{"compound": "Ca₃Fe₂W₂O₁₂", "space_group": "No. 6", "method": "r2SCAN+U", "remark": "has imaginary modes; without LO-TO splitting", "highest phonon wavenumber at q = 0 (without LO–TO splitting) [cm⁻¹]": 893}
{"compound": "Y₂ZnRhO₆", "space_group": "No. 14", "method": "PBEsol+U", "remark": "without LO-TO splitting", "highest phonon wavenumber at q = 0 (without LO–TO splitting) [cm⁻¹]": 631}
{"compound": "Sc₃PdAu₂In₃", "space_group": "No. 189", "method": "r2SCAN meta-GGA", "remark": "without LO-TO splitting", "highest phonon wavenumber at q = 0 (without LO–TO splitting) [cm⁻¹]": 211}
{"compound": "HfP2S6", "space_group": "Fdd2", "method": "r2SCAN+rVV10", "remark": "without LO-TO splitting", "highest phonon wavenumber at q = 0 (without LO–TO splitting) [cm⁻¹]": 620}
{"compound": "SrTi₄(PO₄)₆", "space_group": "No. 148", "method": "r2SCAN meta-GGA", "remark": "without LO-TO splitting", "highest phonon wavenumber at q = 0 (without LO–TO splitting) [cm⁻¹]": 1211}
{"compound": "olivine-type NaGdGeO₄", "method": "r2SCAN meta-GGA", "remark": "without LO-TO splitting", "highest phonon wavenumber at q = 0 (without LO–TO splitting) [cm⁻¹]": 832}
{"compound": "K3Fe2O4", "space_group": "Fdd2", "method": "r2SCAN+U", "remark": "without LO-TO splitting", "highest phonon wavenumber at q = 0 (without LO–TO splitting) [cm⁻¹]": 667}
{"compound": "FrAuSiS₃", "space_group": "No. 12", "method": "r2SCAN+rVV10", "remark": "without LO-TO splitting", "highest phonon wavenumber at q = 0 (without LO–TO splitting) [cm⁻¹]": 579}